Computed values

TiCrP (P-62m), +2.4% biaxial strain in the (0001) plane, other dimensions held / HSE06 hybrid DFT / density of states N(E) averaged over approximately EF ± 0.2 eV 0.299 states/eV per atom / energy difference ΔE with respect to the unstrained lattice 24.18 meV/atom / direction-averaged in-plane stress σip (positive for tension) 12.20 GPa